Calculated properties

- zinc-blende GaP (F-43m), Cd on Ga's site next to Mg on Ga's site, charge -1, spin 1/2, about Cs symmetry, nucleus: Mg with 4 P at 2.45 to 2.49 Å, part of the defect, 2.49 Å from the atom with the most spin: r²SCAN on HSE06 geometries (remark: the isotropic part lacks core polarization) isotropic ²⁵Mg hyperfine coupling a 1.18 MHz, axial ²⁵Mg hyperfine coupling b (A∥ = a + 2b) -0.78 MHz
- intermediate 3 for water attack on the Si–N bond of Si(NH<sub>2</sub>)F<sub>2</sub>–N(SiH<sub>3</sub>)<sub>2</sub> (model cluster for SiNₓ) with NH<sub>3</sub> assistance, in water, 3 further explicit waters, etchant at 1 mol/L, associative path; at this point: adduct: B3LYP-D4/C-PCM Si-N distance (bond to the leaving group) 1.740 Å, Si-O distance (new bond) 1.648 Å, angle between the new bond and the bond to the leaving group 125 degrees
- galena (PbS) (Fm-3m), K on Pb's site, in the growth that favours it most, with chemical potentials relative to the elements of -1.98 eV for K and -1.04 eV for Pb: r²SCAN+rVV10 with HSE06 band edges + a hydrogenic model with r²SCAN's band mass (remark: not checked against measurements) formation energy with Fermi level at valence band top (charge 0) -0.08 eV
- the reaction Mo(C6H6)* → Mo(cyclo[CCHCHCHCHCH])* + H* on Si-terminated Mo3Si(110) precovered with 17.7 Si per nm², 1.35 nm² cell: rev-vdW-DF2 (remark: this method missed its lab check on clean surfaces' barriers; the barrier may be far too high, as the path may not begin at the reactant's lowest pose; the surface itself rearranges; the search may have missed a lower arrangement of the layer; the barrier may be too low, as DFT didn't follow the whole path; it binds differently on the clean surface) energy of the transition state less that on the clean surface, both relative to the gas 0.11 eV
- cluster of 5 Sb atoms on Ru(0001) precovered with 0.25 ML of O at hcp sites in a (2×2) pattern, no chemical reaction with the support: RPBE (remark: the same calculation in r2SCAN+rVV10 missed its lab check) energy of the heaped or upright form less the flat-lying form 1.38 eV
- the aqueous cleavage of the Si-N bond of Si(OH)3-NHSi(OH)3 (a cluster model of silicon nitride) by HF with H3PO4, 3 further explicit waters, etchant at 1 mol/L, its parts already together, associative path: ωB97M-V/C-PCM//B3LYP-D4 (remark: this method missed its lab check; rough, as its top isn't a saddle; ωB97M-V's Si-N barriers are far below those from measured etch rates) Gibbs energy barrier at 25 °C (largest rise from the reactants or any minimum reached first) 38.6 kJ/mol, log10 of the Eyring rate per bond in s⁻¹ (25 °C, 1 mol/L of preassociated etchant) 6.0
- gaseous Y(OMe)3, name: trimethoxoyttrium: binary-encounter-Bethe (BEB) theory on G0W0 levels//ωB97X-D3(BJ) (remark: not checked against measurements) electron-impact ionization rate coefficient (Maxwellian electrons, kT = 2 eV) 5.7e-16 m³/s, electron-impact ionization rate coefficient (Maxwellian electrons, kT = 3 eV) 4.4e-15 m³/s, electron-impact ionization rate coefficient (Maxwellian electrons, kT = 5 eV) 2.7e-14 m³/s, electron-impact ionization rate coefficient (Maxwellian electrons, kT = 10 eV) 1.4e-13 m³/s
- InAlP2 (P-4m2), Pd on In's site: G₀W₀@r²SCAN + r²SCAN relaxation energies (remark: less sure for a partly filled d or f shell; not converged with the cell's size; not checked against measurements) transition level above valence band (+1/0) 0.43 eV
- interstitially incorporated La in amorphous Ta<sub>3</sub>N<sub>5</sub>, q = +3, E<sub>F</sub> = E<sub>g</sub>/2 above the VBM, average of the lowest-energy sites of all cells: r²SCAN (remark: not checked against measurements; a learned potential made the glass) solution energy (against bulk La) -6.20 eV, solution energy (against a free La atom) -10.13 eV
- (0001)-oriented wurtzite Al<sub>0.67</sub>Sc<sub>0.33</sub>N between shorted (111)-oriented platinum electrodes, 8 cation monolayers, zigzag cation ordering, fcc Pt electrodes strained to the film's in-plane lattice, abrupt single-domain, every outermost cation at the top interface swapped for Ga, P pointing from the top interface toward the bottom one: LDA on r²SCAN+rVV10 geometries (remark: the same calculation in HSE06 missed its lab check) electron barrier (interface that the polarization points away from) 1.30 eV, electron barrier (interface that the polarization points toward) 1.82 eV, hole barrier (interface that the polarization points away from) 1.52 eV, hole barrier (interface that the polarization points toward) 0.99 eV
- a-SiC:H (42 at.% H, Si40C44H60), reaction Si-Si + CH3OH → Si-OCH3 + H-Si of one molecule with one Si-Si bond, at one 2.38 Å bond picked as typical, with the attacked Si bonded to 3 C and 1 Si, and the leaving Si to 3 C and 1 Si at angles of 97°, 109° and 115° to the bond: r²SCAN on r²SCAN+rVV10 geometries (remark: barely checked against measurements; the glass is a bond-switching model; other bonds change too; probably about 0.2 eV too low, to judge by coupled cluster on molecules) transition-state energy (relative to the free gas and the empty glass) 2.95 eV, activation barrier (from the molecule's lowest state beside the bond) 3.23 eV
- hydroxylated monoclinic ZrO2(-111), with 4.5 bridging OH per nm², band of the O-H stretch of hydrogen-bonded OH bonded to two Zr (one mode per cell) at the reacting site after the step O-H* + HfCl4 → O-HfCl3* + HCl, 1.3 nm² cell: rev-vdW-DF2 (remark: not checked against measurements; the product may have lower forms) infrared intensity (per cell, field normal to the surface) 46 km/mol
- niobium nitride (P-6m2, hexagonal), scandium dopant on a niobium site (ScNb): optB86b-vdW on r²SCAN geometries (remark: not checked against measurements) solution energy (against bulk Sc and bulk Nb) -0.24 eV
- Rh(acac)(CO)<sub>2</sub> adsorbate on rhodium (211) with an Si precoverage of 4.5 per nm², 1.78 nm² cell, acac: acetylacetonate: rev-vdW-DF2 (remark: this method missed its lab check on clean surfaces) adsorption energy (negative if bound) -3.58 eV
- aluminum nitride (P6<sub>3</sub>mc, hexagonal), ordered alloy formed by replacing 1 out of every 8 N atoms with C, wurtzite structure, neutral Al<sub>8</sub>N<sub>7</sub>C supercell, space group Cm, uniaxial tension along [0001], all other stress components relaxed: r²SCAN (remark: the structure may change to another form before the highest stress; the cell distorts with no load, and only one orientation of that was followed) distance between the Al-N neighbours that the load stretches most (at 3.4% tensile strain) 1.936 Å, distance between the Al-N neighbours that the load stretches most (at 5.9% tensile strain) 1.970 Å, distance between the Al-N neighbours that the load stretches most (at 8.4% tensile strain) 2.011 Å, distance between the Al-N neighbours that the load stretches most (at 10.9% tensile strain) 2.065 Å, distance between the Al-N neighbours that the load stretches most (at 13.4% tensile strain) 2.139 Å, distance between the Al-N neighbours that the load stretches most (at 15.9% tensile strain) 2.263 Å
- S on N's site with added H near the interface of SiO2 on the polar faces of GaN, interface 1 (SiO<sub>2</sub> on Ga-polar GaN(0001)), 3.9 Å into the GaN: HSE06 (remark: one site in one model; this method missed its lab check) transition level above valence band of GaN (+2/0) 2.63 eV
- a-InGaO (In:Ga = 1:5), O atom (bonded to 2 In and 1 Ga; 3.84 Å from the defect) at interstitial H (charge -1; as H on metal; nearest metals Ga at 1.5 Å, Ga at 2.2 Å, Ga at 2.6 Å, Ga at 3.2 Å and Ga at 3.3 Å): r²SCAN (remark: not checked against measurements; a learned potential made the glass; usually not the lowest form at this charge; without the cell's charged background, about 0.2 eV higher per unit of positive charge; with the core hole its sign may differ) initial-state O 1s binding-energy shift (relative to its element's mean in the defect-free film) -0.85 eV, initial-state O 1s binding-energy shift (relative to the same atom without the defect) 0.05 eV
- the reaction PtF6(g) + 3 (CH3)3CNH2(g) → Pt(s) + 3 CH3C(CH2)NH2(g) + 3/2 C2H4(g) + 6 HF(g): ωB97M-V with measured sublimation enthalpies (remark: this method missed its lab check) reaction enthalpy at 298 K -6.10 eV
- gas-phase dissociation Y(allyl)3⁻ → Y(allyl)2⁻ + allyl: ωB97M-V//ωB97X-D3(BJ) (remark: not checked against measurements; a ground state's spin is unsure) dissociation energy at 0 K 2.87 eV
- amorphous In-Ga-Zn oxide (In:Ga:Zn = 5:1:3), O atom (bonded to 3 In and 1 Zn; 2.68 Å from the defect) at an O vacancy with one H 3.7 Å away (charge +1; as H on metal; the missing O was bonded to 3 In and 1 Zn; the metals nearest to the vacant site are Zn at 1.6 Å, In at 2.1 Å, In at 2.6 Å, Zn at 3.0 Å and In at 3.0 Å): r²SCAN (remark: not checked against measurements; a learned potential made the glass; without the cell's charged background, about 0.2 eV higher per unit of positive charge; with the core hole its sign may differ) initial-state O 1s binding-energy shift (relative to its element's mean in the defect-free film) 0.09 eV, initial-state O 1s binding-energy shift (relative to the same atom without the defect) -0.07 eV
- reaction Ni(iPr-dad)2(g) + 25/2 O2(g) → Ni(s) + 12 CO2(g) + 4 HCN(g) + 13 H2(g) + H2O(g), iPr-dad: 1,4-diisopropyl-1,4-diazabutadiene: ωB97M-V with measured sublimation enthalpies (remark: this method missed its lab check) reaction enthalpy at 298 K -44.39 eV
- single Co adatom on Cu(111) with Mn in a quarter of its top layer: r²SCAN+rVV10 (remark: not checked against measurements; the added element's arrangement is assumed) hopping diffusion barrier in the easiest direction 0.380 eV, barrier for exchange with a surface atom 0.954 eV
- gaseous SiCl2(OMe2), name: dichloro(dimethyl ether)silicon: binary-encounter-Bethe (BEB) theory on G0W0 levels//ωB97X-D3(BJ) (remark: not checked against measurements) electron-impact ionization rate coefficient (Maxwellian electrons, kT = 2 eV) 6.2e-16 m³/s, electron-impact ionization rate coefficient (Maxwellian electrons, kT = 3 eV) 4.5e-15 m³/s, electron-impact ionization rate coefficient (Maxwellian electrons, kT = 5 eV) 2.7e-14 m³/s, electron-impact ionization rate coefficient (Maxwellian electrons, kT = 10 eV) 1.4e-13 m³/s
- 4H-silicon carbide (P6<sub>3</sub>mc, hexagonal), oxygen–scandium complex (OC–ScSi), 4H polytype, charge 0, spin 1/2, on the hexagonal site of C and the quasi-cubic site of Si, about C1 symmetry, nucleus: Si with 4 C at 1.87 to 1.89 Å, 2.92 Å from the atom with the most spin: DD-PBE0 on HSE06 geometries net spin on the atom (in its Voronoi cell) 0.030 electrons